{"formula": "adsorbate-free Ni(111) surface", "case": "ordered monolayer of the thiol C11H24OS (R-SH → RS* + ½ H2, R = 11-hydroxyundecyl), areal density 5.5 nm⁻², 2-molecule supercell", "xc": "r2SCAN+rVV10 on rev-vdW-DF2 geometries", "remark": "not checked against measurements; uncertain by about 0.2 μB", "change in the ferromagnetic slab's spin moment on coating [μB per molecule]": -0.3}